| crystal | system | functional | average Ni–Se bond length [Å] | smallest intermolecular H–H separation [Å] | intermolecular d_min(C···H) [Å] | smallest intermolecular C–C separation [Å] |
|---|---|---|---|---|---|---|
| solid Ni(C6H14PSe2)2 (C6H14PSe2 has SMILES CC(C)P(=[Se])([Se-])C(C)C) | molecular crystal, space group P21/c, 2 formula units per primitive cell | rev-vdW-DF2 | 2.359 | 2.15 | 2.81 | 3.48 |